At the GGA-PBEsol level, cubic ReO3 (under an applied pressure of 10 GPa) shows a lattice constant a of 3.723 Å, a density of 7.535 g/cm³, a mean distance to the nearest neighbour of 1.862 Å, a shortest distance from O to its first shell of neighbours of 1.862 Å, a longest distance from O to its first shell of neighbours of 1.862 Å and a change in volume of -3.514 %. When ReO3 (D0_9, Pm-3m) at ambient pressure is measured, the density is 7.38 g/cm³. When ReO3 (cubic, Pm-3m) at ambient pressure is measured, a = 3.75 Å.

According to rev-vdW-DF2, chair graphane (CH) has a volume of 6.4 Å³/atom.

According to LDA, VWO5 (space group I4mm) (on the lattice of SnWO5) has a net moment of 0.00 μB/atom.

At the GGA-PBEsol level, Cd3Cu5 (space group Pmm2) (fixed Cd3Zn5 cell) shows a mean distance to the nearest neighbour of 2.675 Å and a mean distance from the Cu site to its 12 nearest neighbours of 2.870 Å.

According to PBE0@PBE, La2LuAlO6 (space group C2/m) has a computed smallest direct gap of 6.935 eV.

At the GLLB-SC level, TiSiO4 (space group I4_1md) (-0.75% (100) biaxial strain) shows a hole mass (harmonic mean over directions) of 2.021 m_e.

At the HSE06@PBE level, ZnSiN2 (space group P3m1) (under an applied pressure of 3 GPa) shows a computed band gap of 2.16 eV.

According to LDA, ZnAl2GeO6 (space group P-6m2) (under an applied pressure of 1.5 GPa) has a density of states within about 0.2 eV of the Fermi level of 0.078 states/eV per atom.

According to r²SCAN, Nb2S3Se (space group P3m1) has a density of states within about 0.2 eV of the Fermi level of 0.850 states/eV per atom.

At the r²SCAN level, Zn5S3Se2 (space group Cm) (+3% uniaxial strain along [001]) shows a longest distance from S to its first shell of neighbours of 2.382 Å and a mean transverse strain of -0.675 %.

According to GGA-PBEsol, Na2ZrWS4 (space group P-6m2) (+0.5% biaxial strain in the (11-20) plane) has a computed band gap of 0.00 eV.

According to GGA-PBEsol, Y2ZrO5 (space group C2/c) (+2.25% biaxial strain in the (001) plane, other dimensions held) has a mean distance to the nearest neighbour of 2.144 Å, a shortest distance from Zr to its first shell of neighbours of 2.112 Å and a longest distance from Zr to its first shell of neighbours of 2.173 Å.